{"compound": "the reaction MoF5* → MoF4* + F* on Mo(110) precovered with 10.7 H per nm²", "system": "1.12 nm² cell", "method": "harmonic transition-state theory on r2SCAN+rVV10//rev-vdW-DF2", "remark": "the same calculation in rev-vdW-DF2 missed its lab check on clean surfaces' barriers; may be too fast, as any rise to the separated fragments isn't counted", "log10 γ (reaction probability per gas-phase collision with the surface, no blocking by the layer, 300 °C)": 0.0}
{"compound": "dissociation of adsorbed HCOOH to adsorbed COOH and H on Rh(111) with 1.9 preadsorbed acetylacetonate ligands per nm²", "system": "1.57 nm² cell, acac: acetylacetonate", "method": "harmonic transition-state theory on RPBE//rev-vdW-DF2", "remark": "any barrier to entering the layer is left out", "log10 γ (reaction probability per gas-phase collision with the surface, no blocking by the layer, 300 °C)": -10.5}
{"compound": "reaction Ru(C6H6)(tmm)* → Ru(cyclo[CCHCHCHCHCH])(tmm)* + H* on Ru(0001) precovered with 7.5 NH per nm²", "system": "1.59 nm² cell, tmm: trimethylenemethane", "method": "harmonic transition-state theory on r2SCAN+rVV10//rev-vdW-DF2", "remark": "the same calculation in rev-vdW-DF2 missed its lab check on clean surfaces' barriers; the layer has a lower arrangement that the search missed; the barrier may be too high, as the path starts above the reactants' lowest state; any barrier to entering the layer is left out; may be too fast, as any rise to the separated fragments isn't counted", "log10 γ (reaction probability per gas-phase collision with the surface, no blocking by the layer, 300 °C)": 0.0}